Simulation summary

Task: estimate the B2GP-PLYP-D3(BJ)//ωB97X-D3(BJ) result for the gas-phase dissociative ionization e⁻ + (CH2SiCl2)2 → C2H4Cl3Si2⁺ (SMILES Cl[Si]1C[Si](Cl)(Cl)C1) (rearranged) + Cl + 2 e⁻ (parent molecule: 1,1,3,3-tetrachloro-1,3-disilacyclobutane) (remark: not checked against measurements).
Answer: thermochemical onset at 0 K 11.88 eV

Task: estimate the r2SCAN + transition-state theory with r2SCAN vibrations result for Al3Zr (Pm-3m) (ideal stoichiometry) (remark: this method missed its lab check on diffusion in compounds; a lower path may exist).
Answer: Arrhenius activation energy of the Zr net-transport diffusion coefficient (not the tracer one) at 300 °C 2.76 eV, log₁₀(D / cm² s⁻¹) for net Zr transport at 100 °C (non-tracer) -38.3, log₁₀(D / cm² s⁻¹) for net Zr transport at 300 °C (non-tracer) -25.3, log₁₀(D / cm² s⁻¹) for net Zr transport at 400 °C (non-tracer) -21.7, pre-exponential factor of the net-transport (not tracer) diffusion coefficient of Zr 0.09 cm²/s and activation volume for net-transport (non-tracer) diffusion of Zr 1.31 atomic volumes

Q: What does r²SCAN give for wurtzite GaN with Sc on 50% of the cation sites ((0001) film at -1% biaxial strain, one quasi-random Ga24Sc24N48 cell) (remark: not checked against measurements)?
A: The static dielectric tensor component ε11 = ε22 at constant strain (3 ∥ c) is 10.97 and the static relative permittivity εr along c at constant strain is 14.26.

Task: estimate the HSE06 result for missing O atom with F added, near the boundary of amorphous SiO2 on amorphous InGaZnO4 (2.2 Å into the a-InGaZnO4 from interface 1) (remark: one site in one model; not checked against measurements).
Answer: binding energy of F relative to a free F atom (positive if bound), charge state +1 before and after binding 6.04 eV and binding energy of F relative to a free F atom (positive if bound), Fermi level at the CBM of amorphous InGaZnO4 5.29 eV

Q: What does transition-state theory on PBE0-D3(BJ) on r2SCAN+rVV10 geometries give for one CO molecule in amorphous SiCN:H dielectric whose H atomic fraction is 39% (represented by Si36N22C28H54) (remark: not checked against measurements; the glass is a bond-switching model; for the intact gas, which may also react with the glass; uncertain by an order of magnitude or more; a real film may be far more permeable; in some cells the gas only turns or shifts at the saddle)?
A: The log10 P (P in mol m⁻¹ s⁻¹ Pa⁻¹, dilute gas, 25 °C, median of 5 cells) is -21.1, the log10 P (P in mol m⁻¹ s⁻¹ Pa⁻¹, dilute gas, 200 °C, median of 5 cells) is -18.9 and the log10 P (P in mol m⁻¹ s⁻¹ Pa⁻¹, dilute gas, 400 °C, median of 5 cells) is -17.7.

Q: What does RPBE//rev-vdW-DF2 give for SiH3F on the Si-terminated (021) facet of TiSi2 in the C49 structure (axis convention a < c < b) (remark: the same calculation in rev-vdW-DF2 missed its lab check)?
A: The adsorption energy E_ads (negative = bound) is 0.15 eV and the formation energy referenced to gas-phase HF, SiH4 and H2 is -0.83 eV.

Q: What does harmonic transition-state theory on optB88-vdW//rev-vdW-DF2 give for the elementary step CH3OH* + * → CH3O* + H* on tetragonal WSi2(112) with Si termination (remark: the same calculation in rev-vdW-DF2 missed its lab check on barriers)?
A: The log10(kf/s⁻¹) at 200 °C is 10.0, the log10(kf/s⁻¹) at 300 °C is 10.5, the log10(kf/s⁻¹) at 400 °C is 10.8, the log10 of the reverse rate constant in s⁻¹ at 300 °C, per site at unit coverages is -3.5 and the log₁₀ of the surface reaction probability per collision from the gas phase at 300 °C is -0.3.

Task: estimate the PBEsol result for the CsCl-type RuAl(110)/7.9 Cl atoms per nm²/CsCl-type RuAl(110) junction (written bottom/top, parallel close-packed rows) (remark: the same calculation in r2SCAN missed its lab check; an idealized interface).
Answer: W_sep,min 0.50 J m-2

Task: estimate the TASK on r2SCAN geometries result for Si3Ge (P-4m2) with Al on 2.08% of the Ge sites (2.5×10²⁰ cm⁻³) (ordered alloy, periodic array of neutral dopants, at the undoped r2SCAN lattice, no spin-orbit coupling) (remark: the same calculation in HSE06 missed its lab check).
Answer: hole optical mass 0.292 mₑ and unscreened plasma energy ħω_p 1.09 eV

Task: estimate the RPBE result for Au ad-cluster of 4 atoms on Co(0001) (most stable three-dimensional or standing geometry).
Answer: shortest Au-Au distance in the cluster 2.75 Å, distance to the nearest surface Co atom 2.54 Å, net atomic charge summed over the cluster, Bader method -0.92 e, ms of the cluster (Hirshfeld, net) 0.2 μB and adhesion energy from a single-point free-cluster reference at the supported geometry (positive if bound) 5.97 eV

Task: estimate the r²SCAN result for an In atom (neighbours O at 2.04, 2.05, 2.06 and 2.11 Å; nearest metal Zn at 3.11 Å; 4.25 Å from the defect) at an O vacancy (charge +1; the missing O was bonded to 2 In and 1 Ga; nearest metals Ga at 1.3 Å, In at 2.3 Å, In at 3.0 Å, Zn at 3.1 Å and Zn at 3.6 Å) in a-InGaZnO4 model prepared by cooling at 270 K/ps (remark: not checked against measurements; a learned potential made the glass; it may ionize in a larger cell; this method's Ga and In couplings were 30 to 70% too small in two measured radicals; the isotropic part lacks core polarization; this form is never the stable one in HSE06).
Answer: isotropic hyperfine constant A_iso of ¹¹⁵In 168 MHz, weakest principal hyperfine coupling to the indium-115 nucleus 165 MHz, middle eigenvalue of the In-115 hyperfine matrix (ordered by magnitude) 166 MHz and largest-magnitude principal value of the ¹¹⁵In hyperfine tensor 172 MHz

Q: What does r2SCAN on HSE06 geometries give for carbon on the silicon site adjacent to carbon on the oxygen site (C_{Si}–C_{O}) in low quartz (SiO2) (charge -1, spin 1/2, about C1 symmetry, nucleus: O with 2 Si at 1.60 to 1.63 Å, 2.84 Å from the atom with the most spin) (remark: this charge is never the stable one; in a test radical the isotropic part was over 25% off the all-electron value)?
A: The ¹⁷O A_iso is -15.9 MHz and the anisotropic ¹⁷O hyperfine coupling constant b (A∥ = a + 2b) is -4.11 MHz.